When a sheet of MoO2 (+2% biaxial strain in its plane) is calculated with HSE06, the ionization energy is 7.2 eV.
When a sheet of ScSbTe3 is calculated with PBEsol, the ionization energy is 5.3 eV.
We ran PBE on a sheet of NbWReS6 (ΔL/L_0 = +1% along the in-plane direction orthogonal to a shortest lattice vector, other dimensions clamped) and found that its ionization energy is 5.7 eV.
We ran HSE06@PBE on a sheet of GST124 (GeSb2Te4) (remark: doubtful) and found that its ionization energy is 5.1 eV.
When a sheet of arsenic triselenide (As2Se3) (uniaxial strain ε_xx = -1.2%, x ∥ shortest lattice vector) is calculated with HSE06+D3(BJ), the ionization energy is 5.3 eV.
We ran LDA on a sheet of ordered AlTe0.5Se0.5 (at the lattice parameters of Ga2TeSe) (remark: doubtful) and found that its ionization energy is 5.7 eV.
We ran r²SCAN+D3(BJ) on a sheet of antimony telluride (Sb2Te3) (+6% in-plane biaxial strain) and found that its ionization energy is 5.4 eV.
When a sheet of ordered W0.5Mo0.5S2 (-0.5% in-plane biaxial strain) is calculated with LDA, the ionization energy is 6.0 eV.
We ran PBEsol+D3(BJ) on a sheet of In4TeSeS2 (remark: doubtful) and found that its ionization energy is 5.7 eV.
We ran PW91 on a sheet of ordered WTe1.5S0.5 (remark: doubtful) and found that its ionization energy is 4.7 eV.
We ran PBEsol on a sheet of zirconium diselenide (ZrSe2) (at the lattice parameters of SnSe2) and found that its ionization energy is 5.7 eV.
When a sheet of tin selenide (SnSe) is calculated with WC, the ionization energy is 4.3 eV.
When a sheet of MoSe2 (-0.5% uniaxial strain along a shortest lattice vector) is calculated with PBE, the ionization energy is 5.3 eV.
When a sheet of MoSeTe (-3% uniaxial strain along a shortest lattice vector) is calculated with PBE (remark: doubtful), the ionization energy is 4.7 eV.
We ran PBE on a sheet of PbP and found that its ionization energy is 5.3 eV.
When a sheet of aluminum oxychloride (AlOCl) is calculated with PBEsol, the ionization energy is 7.8 eV.
We ran LDA on a sheet of HfZrSnSe6 (+3% biaxial strain in its plane) and found that its ionization energy is 6.2 eV.
We ran HSE06 on a sheet of HfSnS4 and found that its ionization energy is 7.2 eV.
We ran revPBE+D3(BJ) on a sheet of germanium carbide (GeC) (uniaxial strain ε_xx = -0.8%, x ∥ shortest lattice vector) and found that its ionization energy is 4.7 eV.
When a sheet of BiSbGa2Te6 (+6% biaxial strain in its plane) is calculated with HSE06@PBE (remark: doubtful), the ionization energy is 5.6 eV.
We ran PBE on a sheet of ordered W0.5Mo0.5Se1.5Te0.5 (uniaxial strain ε_xx = -0.75%, x ∥ shortest lattice vector) (remark: doubtful) and found that its ionization energy is 5.2 eV.
When a sheet of nickel dioxide (NiO2) is calculated with HSE06 (remark: doubtful: the step to a band edge, which was taken from another method's bands, may not hold here), the ionization energy is 9.7 eV.
We ran PBE on a sheet of lead selenide (PbSe) (at the lattice parameters of SnSe) and found that its ionization energy is 4.3 eV.
We ran LAK on a sheet of scandium aluminate (ScAlO3) (remark: doubtful) and found that its ionization energy is 8.1 eV.
We ran PBE+U on a sheet of CuF2 and found that its ionization energy is 8.8 eV.
We ran LDA on a sheet of CrCl3 (on the lattice of CrBr3) and found that its ionization energy is 6.9 eV.
When a sheet of PbI2 (+1% biaxial strain in its plane) is calculated with PBEsol, the ionization energy is 6.4 eV.
When a sheet of ordered W0.5Mo0.5O3 is calculated with PBEsol (remark: doubtful), the ionization energy is 8.2 eV.
We ran HSE06@PBE on a sheet of antimony selenide (Sb2Se3) and found that its ionization energy is 5.4 eV.
When a sheet of germanium selenide (GeSe) (uniaxial strain ε_xx = +3%, x ∥ shortest lattice vector) is calculated with HSE06, the ionization energy is 4.6 eV.
When a sheet of GeBi2Se2Te2 (uniaxially strained in-plane by -1%, normal to a shortest lattice vector) is calculated with r2SCAN (remark: doubtful), the ionization energy is 4.5 eV.
We ran HSE06 on a sheet of BiSb3Se2Te4 and found that its ionization energy is 5.2 eV.